First-principles data

Pb_Mg in Mg2GeO4 (space group #227) (1 in 16) was studied in vdW-DF3-opt2, where its computed width of the largest electronic gap close to E_F equals 1.656 eV and its computed E_LUMO − E_HOMO equals 1.656 eV. In the lab, Mg2GeO4 (spinel, Fd-3m) shows an optical gap of 5.1 eV (film, spectroscopic ellipsometry).
BaAu2InBi(100) surface (space group #119) (9.4 Å film) was studied in HSE06 hybrid DFT, where its mean density of states in a window of roughly ±0.2 eV centred on E_F equals 0.378 states/eV per atom.
SnPb2CdS4 (space group #123) was studied in BLYP, where its mean density of states in a window of roughly ±0.4 eV centred on E_F equals 0.153 states/eV per atom.
Sc4Rh2CoPd(10-10) surface (space group #166) (6.5 Å film) was studied in r2SCAN meta-GGA, where its work function φ equals 3.32 eV.
Within DFT (PBEsol), ScPtAg (space group #129) is found to have a formation energy of -0.72 eV per atom.
Within HSE06 hybrid DFT, V4W5(001) surface (space group #12) (13.0 Å film) (remark: doubtful: it includes the strain energy of another functional's geometry) is found to have a surface energy of 3.86 J m⁻².
Pd_Ag (q = 0) in La2Pd3AgP4 (space group #115) (40-atom cell, from the pure elements) was studied in r²SCAN+SOC, where its E_f equals -1.04 eV.
Within DFT (PBEsol), Zn_Ge (site 1 of 2) in ST12 Ge (1 in 48) is found to have a substitutional energy of 1.19 eV.
VCr2(010) surface (space group #63) (18.2 Å film) was studied in DFT (PBEsol), where its surface energy equals 3.33 J m⁻².
Pt2PdTe3Se3 (space group #157) was studied in DFT-LDA, where its mean density of states in a window of roughly ±0.4 eV centred on E_F equals 0.356 states/eV per atom.
Within DFT-LDA, Ta2W3C5 (space group #187) (remark: doubtful: it includes the strain energy of another functional's geometry) is found to have a formation energy of -0.25 eV per atom.
Cd_Zn in Mg5Zn (space group #47) (1 in 12) was studied in optB88-vdW (remark: doubtful: it includes the strain energy of another functional's geometry), where its substitutional energy equals 0.03 eV.
Within DFT (PBEsol), CaCuSi2 (space group #63) is found to have a computed E_g of 0.00 eV.
Br substituting for Te in Cd4S3Te (space group Cm) (1 in 4) was studied in DFT (PBEsol), where its substitutional energy equals -0.08 eV.
A (110) surface slab of Nb4VC5 (about 9 Å thick ({321} on the underlying cubic axes), with Cr for the outermost Nb) was studied in DFT (PBEsol), where its work function φ equals 4.45 eV.
V_Mg (q = 0) (11-fold site) in SrMg6Au4 (space group #187) (33-atom cell) was studied in HSE06 hybrid DFT, where its mean density of states in a window of roughly ±0.4 eV centred on E_F equals 0.361 states/eV per atom.
AuCu5(100) surface (space group #65) (11.0 Å film) was studied in HSE06 hybrid DFT, where its work function φ equals 4.53 eV.
Within DFT (PBEsol), In4Ga2PAs5 (space group #25) is found to have a unit-cell parameter a of 4.167 Å, a length of lattice vector b of 4.179 Å and a c of 17.78 Å.
Within r2SCAN meta-GGA, Al_Ga (q = 0) in MnGaAlO4 (space group #63) (28-atom cell) (remark: not the ground state) is found to have an average outward movement of the atoms coordinating the defect site of -0.072 Å and a maximum atomic displacement in the host lattice of 0.092 Å.
Within DFT (PBEsol), UBi2(101) surface (space group #129) (7.9 Å film) (remark: not the ground state; doubtful) is found to have a magnetization M of 0.08 μ_B/atom.
Within optPBE-vdW, Co_V in CaV2O4 (space group #141) (1 in 8) (remark: doubtful: the moment doesn't fit the electron count, so bands are partly filled on this k-mesh) is found to have a total magnetic moment per cell of 1.599 μB and a largest local magnetic moment (spin contribution) of 2.310 μB.
Within HSE06 hybrid DFT, SnGe4S3Te2(11-20) surface (space group #160) (8.1 Å film) is found to have a computed min. direct gap of 1.309 eV.
Within SCAN+rVV10, InSbTe2(10-10) surface (space group #166) (6.4 Å film) (remark: doubtful: it includes the strain energy of another functional's geometry) is found to have a surface energy of 0.39 J m⁻².
SrLaIr2Ga2 (space group #164) was studied in SevenNet-0 (machine-learned potential), where its Hill-averaged shear modulus G_H equals 8.70 GPa, its Hill-averaged Young's modulus equals 25.13 GPa, its stiffness matrix element C11 equals 119.4 GPa, its stiffness matrix element C12 equals 107.0 GPa, its stiffness matrix element C13 equals 61.32 GPa and its stiffness matrix element C33 equals 68.26 GPa.
A neutral Rh vacancy in Mg6RhAg (space group I4/mmm) (72-atom cell, from the pure elements) was studied in r2SCAN meta-GGA, where its E_f equals 1.50 eV.
Ba2YbB2O6Cl (space group #11) was studied in r2SCAN meta-GGA, where its mean density of states in a window of roughly ±0.4 eV centred on E_F equals 0.973 states/eV per atom.
Pd4Au3Sn2 (space group #12) was studied in r2SCAN meta-GGA, where its mean density of states in a window of roughly ±0.2 eV centred on E_F equals 0.295 states/eV per atom.
Cu5Zn2Al(100) surface (space group #139) (5.6 Å film) was studied in HSE12s, where its work function φ equals 4.32 eV.
Ga7AlSe7S (space group P3m1) was studied in HSE06+D3(BJ), where its computed width of the largest electronic gap close to E_F equals 1.552 eV and its computed E_LUMO − E_HOMO equals 1.552 eV.
Within HSE06 hybrid DFT, Fe_Mn in orthorhombic CsMnO4 (1 in 4) is found to have a computed width of the largest electronic gap close to E_F of 2.022 eV, a computed E_LUMO − E_HOMO of 2.022 eV, a total magnetic moment per cell of 1 μB and a largest local magnetic moment (spin contribution) of 0.844 μB.
Zr_Hf (q = 0) (next to 9 Hf and 5 Pd) in ordered Hf1.5Zr0.5Pd (space group #99) (24-atom cell, from the pure elements) was studied in AM05 (remark: doubtful: it includes the strain energy of another functional's geometry), where its E_f equals 0.02 eV.
Within DFT (PBEsol), the (110) surface of LiAlSe2 (space group I-42d) (8.3 Å film) is found to have a conduction band minimum below the vacuum level of 3.34 eV.